DFT results

hybrid DFT (HSE06) predicts that ordered Hf0.5Zr0.5S0.5Se1.5 (P3m1) has a theoretical smallest valence-to-conduction band gap at the same k-point of 1.702 eV.

GW (G₀W₀@PBE) predicts that GeSi3O8 (P2/m) (-1% biaxial strain in the (001) plane) has a theoretical smallest valence-to-conduction band gap at the same k-point of 6.346 eV.

DFT (r2SCAN) predicts that AuCuGa2O4 (P-6m2) has a theoretical smallest valence-to-conduction band gap at the same k-point of 1.795 eV.

PBE0 gives ordered MgSe0.4Te0.6 (C2/m) (+2.25% shear strain between [100] and [010]) a theoretical smallest valence-to-conduction band gap at the same k-point of 2.255 eV.

DFT-PBE gives a 2D sheet of Hf2ZrS4Se2 (+1.6% uniaxial strain along a shortest lattice vector) a theoretical smallest valence-to-conduction band gap at the same k-point of 1.060 eV.

LAK gives GeSi2N4 (Imma) (+3.38% shear strain between [010] and [001]) a theoretical smallest valence-to-conduction band gap at the same k-point of 2.834 eV.

B3LYP gives SC16 AlAs a theoretical smallest valence-to-conduction band gap at the same k-point of 1.502 eV. In experiments on AlAs (F-43m), the smallest direct gap is 3.1 eV (0 K, at zone centre).

DFT-PBEsol predicts that Rb2AgSbO4 (P21/m) (on the lattice of Rb2AgAsO4) has a theoretical smallest valence-to-conduction band gap at the same k-point of 0.728 eV.